DFT results

Sc2Al (space group P6_3/mmc), randomly distributed Al vacancies, 5.9 per 100 lattice sites, or 18% of the Al sites / LDA on PBEsol geometries (remark: many defects may have changed form on relaxing) / N(EF) 1.3 states/(eV atom)
clean monoclinic ZrO2(-111), ordered monolayer of the phosphonic acid C12H11O3P (R-PO(OH)2 → RPO3H* + H*, R = biphenyl-4-yl, H* on a surface anion) / optB88-vdW on rev-vdW-DF2 geometries (remark: not checked against measurements; a small difference, which magnifies errors; at one density or more, a proton has passed between the heads, so the equation gives their average form; at one density or more, protons moved, so the layer isn't quite the equation's product) / ΔE per added molecule (2.25 → 4.51 molecules/nm², ΔE < 0 favorable) -3.0 eV
4H-SiC, complex of antisite silicon on the carbon sublattice and a substitutional vanadium impurity at the silicon site, 4H polytype, charge +3, on the C site with 4 Si at 1.88 to 1.90 Å, atom: Si with 3 C at 1.83 to 1.94 Å and 1 V at 2.33 Å, 2.0 Å from the defect / r²SCAN ΔSCF (remark: such values missed their lab check; the frozen core may make Si's shifts 10 to 20% too large) / ΔEB(Si 2p) relative to the same site in the perfect lattice 0.78 eV / Si 2p core-level shift with respect to the site-averaged pristine bulk value 0.76 eV / Si 2p BE shift due to initial-state effects, relative to the same lattice site in the pristine bulk 1.15 eV / core-hole screening component of the silicon 2p XPS chemical shift vs. the same crystallographic site in the defect-free crystal -0.37 eV
amorphous Ga-Zn-O with Ga:Zn = 1:5, O atom (bonded to 1 Ga and 3 Zn; 3.13 Å from the defect) at an O vacancy (charge 0; the missing O was bonded to 1 Ga and 2 Zn; nearest metals Ga at 1.5 Å, Zn at 1.5 Å, Zn at 2.2 Å, Zn at 3.2 Å and Zn at 3.6 Å) / HSE06 on r²SCAN geometries (remark: such values missed their lab check; a learned potential made the glass) / ¹⁷O QCC (C_Q) 1.62 MHz
amorphous phase of Y2Si2O7, one H2 molecule, at one cell's lowest site, centred 2.49 Å from the nearest atom of the undisturbed glass, closest contact H to O 2.18 Å / PBE0-D3(BJ) on r²SCAN+rVV10 geometries (remark: not checked against measurements; a learned potential made the glass) / solution energy E_sol (gas-phase reference, negative = bound) -0.12 eV
amorphous In-Ga-Zn oxide (In:Ga:Zn = 1:1:4), O atom (bonded to 4 Zn; 3.44 Å from the defect) at an O vacancy (charge +2; the missing O was bonded to 1 Ga and 3 Zn; nearest metals Ga at 1.8 Å, Zn at 2.0 Å, Zn at 2.3 Å, Zn at 2.5 Å and Ga at 2.9 Å) / HSE06 on r²SCAN geometries (remark: such values missed their lab check; a learned potential made the glass) / ¹⁷O QCC (C_Q) -2.32 MHz
wurtzite AlN (space group P6_3mc), substitutional molybdenum impurity at the aluminum site, charge 0, spin 1/2, about Cs symmetry, nucleus: Al with 4 N at 1.88 to 1.89 Å, 3.13 Å from the atom with the most spin, mean of 2 alike / HSE06 (remark: the ground state is unsure; the isotropic part lacks core polarization) / smallest-magnitude principal value of the ²⁷Al hyperfine tensor 14.9 MHz / principal ²⁷Al hyperfine coupling of second-largest magnitude 15.2 MHz / ²⁷Al principal hyperfine constant Aii (largest in magnitude) 19.7 MHz
low-density SiO2 glass, reaction Si-O + NH3 → Si-NH2 + H-O of one molecule with one Si-O bond, at one 1.63 Å bond picked for a low transition state and for a low product, with the attacked Si bonded to 4 O, and the leaving O to 2 Si at an angle of 160° to the bond / transition-state theory on r²SCAN+rVV10 (remark: not checked against measurements; the glass is a bond-switching model; no tunnelling or back reaction) / log10 of the pre-exponential factor in s⁻¹ at 900 °C, including the zero-point contribution 13.1
TiSi2 (space group Cmcm), substitutional niobium impurity at the titanium site, rich limits set by the pure elements or spontaneous vacancies, ignoring other compounds / PBEsol on r²SCAN geometries (remark: not checked against measurements) / solution energy of Nb under Ti-rich conditions, relative to bulk Nb 0.43 eV / solution energy of Nb under Si-rich conditions, relative to bulk Nb -1.58 eV
Zr (space group P6_3/mmc), diffusion of interstitial carbon, in the fastest direction, within the (001) plane / r²SCAN + harmonic transition-state theory (remark: this method missed its lab check on diffusivities) / log₁₀ D (D in m²/s) at 100 °C -36.4 / log₁₀ D (D in m²/s) at 400 °C -22.8 / log₁₀ D (D in m²/s) at 800 °C -16.5 / diffusion activation energy Q (from the slope of the Arrhenius plot at 400 °C) 2.26 eV / log10 D0 (D0 in m²/s, T = 400 °C) -5.9
Ge (Fd-3m) with Ti on 3.12% of the Ge sites (1.4×10²¹ cm⁻³), periodic array of neutral dopants, at the undoped r2SCAN lattice, no spin-orbit coupling, conduction band edge taken at L / HSE06 on r²SCAN geometries (remark: not checked against measurements) / number of free carriers per dopant atom in the host bands 0.00
bromine-doped cubic ZnS (space group F-43m), 3.12% S-site substitution, 8.0×10²⁰ cm⁻³, periodic array of neutral dopants, at the undoped r2SCAN lattice, no spin-orbit coupling / TASK on r²SCAN geometries (remark: not checked against measurements) / change in VBM energy due to doping, with the host atom cores as reference -0.055 eV / spectral weight PKm(k) of the valence band edge state 97 % / Br character at the top of the valence band 0.9 % / ΔE_CBM (doped minus undoped, host cores aligned) -0.110 eV / spectral weight retained by the conduction band edge 98 % / CBM weight on Br 1.0 %
Si3Ge (space group P-4m2) in which Te replaces 0.521% of the Si atoms (1.9×10²⁰ cm⁻³), ordered alloy, periodic array of neutral dopants, site beside 2 Si and 2 Ge, at the undoped r2SCAN lattice, site symmetry mm2, no spin-orbit coupling / LAK on r²SCAN geometries (remark: not checked against measurements; another form is close in energy, and other methods may prefer it) / total moment μ_tot per dopant 0.78 μB / local spin moment m_Te 0.02 μB / spin magnetic moment on the atoms coordinating Te 0.21 μB
cleavage of SiH3Cl* into SiH3* and Cl* on CoSi(100) with Co/Si termination and 8.5 preadsorbed Cl per nm², 1.17 nm² cell / RPBE//rev-vdW-DF2 (remark: the surface itself rearranges; the layer rearranges into a higher form than its reference, and a lower one may exist; the saddle has no imaginary mode on a rigid slab) / Ea of the reverse step, with the products adsorbed apart as the reference 2.11 eV
Cr(CO)4(PH3)⁺ + CO + 2e⁻ channel in electron ionization of gas-phase Cr(CO)5(PH3) / r²SCAN-D4//ωB97X-D3(BJ) (remark: not checked against measurements; the double hybrid and the other functionals disagree; a ground state's spin is unsure) / thermochemical threshold at 0 K 9.69 eV
monoclinic HfO2, complex of a substitutional strontium impurity at the hafnium site and an oxygen-site vacancy, on the O site with 3 Hf neighbours at a mean 2.08 Å, net spin 1 μB at charge -1 and 0 μB at charge -2 / HSE06 / ΔQ (-1/-2) 2.96 amu^½ Å / largest atom displacement on changing charge state, -1/-2 0.16 angstrom